Compound, Symmetry, Case, Functional, Result
V8CrMn, C2/m, -, HSE06 hybrid DFT, density of states within about 0.2 eV of the Fermi level 0.717 states/eV per atom
Ga2AlAs3, Cmc21, -1% strain applied along the [100] axis, HSE06 hybrid DFT, "computed smallest direct gap 1.786 eV; energy relative to the unstrained cell 0.955 meV/atom; uniaxial stress, positive in tension -1.255 GPa"
Ni5Al, P4/mmm, -, DFT-LDA, net magnetic moment 0.20 μB/atom
Nb6NiPt, Pm-3, -, SevenNet-l3i5 (machine-learned potential), longitudinal speed of sound in a polycrystal 5.147 km/s; transverse speed of sound in a polycrystal 2.196 km/s; elastic Debye temperature 286.5 K
ZrCo2Si2, I4/mmm, -, PBEsol+SOC, density of states within about 0.4 eV of the Fermi level 0.576 states/eV per atom
W3Sn, Pm-3n, -, DFT (PBEsol), volume 16.5 Å³/atom
TiNi3SiGe, P-6m2, at 4 GPa, vdW-DF2, volume 13.4 Å³/atom
Li2PtH6, Fm-3m, -, DD-RSH-CAM, computed band gap 4.60 eV